Computed values

DFT (PBEsol) run on yttrium nickel borocarbide (I4/mmm), neutral carbon-site vacancy, 30-atom host supercell finished: DOS near EF (about ±0.4 eV) = 0.421 states/eV per atom
DFT (PBEsol) run on ordered Ta0.25Nb0.75As0.25P0.75 (Cm), germanium substituting for phosphorus (site 5 of 6), 1-in-12 replacement (remark: doubtful: it relaxed to a cell whose proportions differ from the given one's by over 8%) finished: DOS near EF (about ±0.4 eV) = 0.339 states/eV per atom
HSE06 hybrid DFT run on MgLa2Sn9 (P4/mmm), neutral Sn vacancy (site 2 of 4), 24-atom cell finished: DOS near EF (about ±0.4 eV) = 0.458 states/eV per atom
BEEF-vdW run on CHf2Sb (R-3m), phosphorus substituting for carbon, 1-in-7 replacement finished: DOS near EF (about ±0.4 eV) = 0.529 states/eV per atom